First-principles data

r2SCAN on HSE06 geometries predicts that As_Si in β-silicon nitride (charge 0, spin 1/2, about Cs symmetry, nucleus: N with 2 Si at 1.73 Å and 1 As at 1.84 Å, 1.84 Å from the atom with the most spin) (remark: this charge is never the stable one) has an e²Qq/h (¹⁴N) of -3.02 MHz and a Voronoi atomic spin population ρ of 0.068 electrons.